DFT results

When trigonal Ca1 Mg5 P4 [P-3m1] is calculated with HSE, the frequency of the lowest Γ-point optical mode (negative values denote imaginary frequencies) is 88.20 cm^-1. When hexagonal Ge1 Ir1 Ti1 [P63/mmc] is calculated with PET-OMAD-S (machine-learned potential), the frequency of the lowest Γ-point optical mode (negative values denote imaginary frequencies) is 85.83 cm^-1. We ran BEEF-vdW on trigonal Ag1 Au2 Ca1 Zn2 [P-3m1] and found that its frequency of the lowest Γ-point optical mode (negative values denote imaginary frequencies) is 56.27 cm^-1. We ran GGA-PBEsol on orthorhombic Pb1 Se4 Sr3 [Pmmm] and found that its frequency of the lowest Γ-point optical mode (negative values denote imaginary frequencies) is 45.85 cm^-1, its average ε_∞ is 7.339 and its static refractive index n(0) averaged over directions is 2.709. When Ag2Al [I4/mmm] is calculated with EAM (force field) (remark: doubtful: it relaxed to a cell whose proportions differ from the given one's by over 8%), the frequency of the lowest Γ-point optical mode (negative values denote imaginary frequencies) is 131.2 cm^-1. We ran r²SCAN on A15 vanadium-gallium [Pm-3n] (shear strain of +5.4% between the [110] and [001] directions) and found that its frequency of the lowest Γ-point optical mode (negative values denote imaginary frequencies) is 92.02 cm^-1. We ran HSE06+D3(BJ) on rhombohedral Bi2 Mg1 Te4 [R-3m] and found that its frequency of the lowest Γ-point optical mode (negative values denote imaginary frequencies) is 33.67 cm^-1. We ran HSE on tetragonal Cu2 In1 Mg3 [P4/mmm] and found that its frequency of the lowest Γ-point optical mode (negative values denote imaginary frequencies) is 58.95 cm^-1. When BaHfP2O8 [P-3m1] is calculated with GGA-PBEsol, the frequency of the lowest Γ-point optical mode (negative values denote imaginary frequencies) is -52.07 cm^-1, the average ε_∞ is 3.075, the static refractive index n(0) averaged over directions is 1.754 and the optical anisotropy Δn (n_e − n_o) is -0.001. When orthorhombic O1 P2 S2 [Cmc21] is calculated with r²SCAN+D3(BJ), the frequency of the lowest Γ-point optical mode (negative values denote imaginary frequencies) is 43.04 cm^-1. When beta-NbNO (+0.5% (010) biaxial strain) is calculated with r²SCAN, the frequency of the lowest Γ-point optical mode (negative values denote imaginary frequencies) is 153.5 cm^-1, the average ε_∞ is 9.366 and the static refractive index n(0) averaged over directions is 3.060. We ran HSE on tetragonal Co1 In1 Pt2 [P4/mmm] and found that its frequency of the lowest Γ-point optical mode (negative values denote imaginary frequencies) is 99.35 cm^-1. When tetragonal ordered Zn0.4Mg0.6Te [I-4m2] is calculated with r²SCAN, the frequency of the lowest Γ-point optical mode (negative values denote imaginary frequencies) is 35.23 cm^-1. We ran LDA on cyclohexaselenium (selenium) (under 2 GPa) and found that its frequency of the lowest Γ-point optical mode (negative values denote imaginary frequencies) is 105.4 cm^-1. We ran GGA-PBEsol on cubic Mn3 Pb1 [Fm-3m] (using the Mn3Ge cell parameters) (remark: doubtful) and found that its frequency of the lowest Γ-point optical mode (negative values denote imaginary frequencies) is 230.5 cm^-1. We ran WC on tetragonal Cd1 Mg2 Zr2 [I4/mmm] and found that its frequency of the lowest Γ-point optical mode (negative values denote imaginary frequencies) is 99.83 cm^-1. When hexagonal Ga1 Pt1 Ta1 [P63/mmc] is calculated with LDA, the frequency of the lowest Γ-point optical mode (negative values denote imaginary frequencies) is 37.10 cm^-1. When cubic Ca1 In1 Li1 Sc1 [F-43m] is calculated with optB86b-vdW, the frequency of the lowest Γ-point optical mode (negative values denote imaginary frequencies) is 130.8 cm^-1. When hexagonal Ag1 La2 Si3 [P-6m2] is calculated with GGA-PBEsol, the frequency of the lowest Γ-point optical mode (negative values denote imaginary frequencies) is 103.2 cm^-1, the phonon-limited basal-plane resistivity at room temperature is 39.40 μΩ cm, the c-axis ρ_e-ph at room temperature is 223.6 μΩ cm and the electron mean free path λ (300 K) is 3.402 nm. When tetragonal Au1 F1 Ra1 Se1 [P4/nmm] (-0.5% (110) biaxial strain) is calculated with GGA-PBEsol, the frequency of the lowest Γ-point optical mode (negative values denote imaginary frequencies) is -55.40 cm^-1. When cubic Pd1 Pt1 Ti6 [Pm-3] is calculated with GGA-PBEsol, the frequency of the lowest Γ-point optical mode (negative values denote imaginary frequencies) is 125.6 cm^-1, the total EPC strength λ is 0.716 and the electron mean free path λ (300 K) is 1.756 nm. When tetragonal Ba2 F2 Mg1 Te2 [P-4m2] is calculated with SevenNet-0 (machine-learned potential), the frequency of the lowest Γ-point optical mode (negative values denote imaginary frequencies) is 52.13 cm^-1. When NaPN2 [I-42d] (on the lattice of CuPN2) is calculated with GGA-PBEsol, the frequency of the lowest Γ-point optical mode (negative values denote imaginary frequencies) is 166.4 cm^-1, the average ε_∞ is 3.990, the static refractive index n(0) averaged over directions is 1.998 and the optical anisotropy Δn (n_e − n_o) is 0.110. We ran HSE on CaAg2GeS4 [I222] (+0.75% uniaxial strain along [100]) and found that its frequency of the lowest Γ-point optical mode (negative values denote imaginary frequencies) is 42.80 cm^-1.